Simulation summary

According to ωB97M-V//ωB97X-D3(BJ), gaseous BH2(py) (name: dihydrido(pyridine)boron) (remark: not checked against measurements) has an AEA of 0.42 eV.
According to ωB97M-V/SMD//B3LYP-D4 with no outer waters, aqueous [InCl6]³⁻ (octahedral, singlet) has an In charge in Knizia's intrinsic atomic orbital scheme of 0.93 e and an average IAO charge per Cl ligand of -0.65 e.